Simulation summary

Compound, Symmetry, System, Functional, Remark, Result
the gas-phase reaction GaH3(C2H4) → GaH3 + C2H4, -, -, PBE0-D3(BJ), this method missed its lab check; a ligand is only loosely held, bond dissociation enthalpy at 298 K 39.5 kJ/mol; reaction entropy at 298 K and 1 bar 117 J/(mol K)
gaseous Si(SH)3⁺, -, "singlet, cation of: tris(sulfanyl)silicon", ωB97X-D3(BJ), -, Hirshfeld charge on the Si atom 0.44 e; Hirshfeld charge on each sulfanyl ligand 0.19 e
the aqueous equilibrium [In(H2O)6]³⁺ + C6H5O⁻ ⇌ [In(C6H5O)(H2O)5]²⁺ + H2O, -, "ligand, in any protonation state: phenolate", ωB97M-V/C-PCM//B3LYP-D4 with no outer waters, the same calculation in ωB97M-V/SMD missed its lab check, log10 of the binding constant at 25 °C 22.4
ferroelectric LiTaO3, R3c, "interstitial Si, in the growth that favours it most, with chemical potentials relative to the elements of -0.76 eV for Si", r²SCAN with HSE06 band edges, a lower state may be missing; the guest may have taken a host atom's site; not checked against measurements, formation energy with Fermi level at valence band top (charge +4) -13.83 eV; formation energy with Fermi level in mid gap -2.96 eV